formula & symmetry & system & theory & electron affinity [eV] & experiment \\
\hline
CdRb$_{2}$F$_{4}$(001) slab & I4/mmm & 20.7 Å film & PBEsol & 1.93 & - \\
barium thorium silver selenide (Ba2ThAg2Se5) & C2/m & (100) surface plane, 19.0 Å film & HSE03 & 3.07 & - \\
InAs(001) slab & P4$_{2}$/mnm & 4.3 Å film & PBEsol & 3.72 & InAs (phase not stated): electron affinity = 4.9 eV (vacuum-cleaved surface) \\
PbSnO3 & R-3 & (11-20) surface, 5.5 Å film & HSE06 & 2.84 & - \\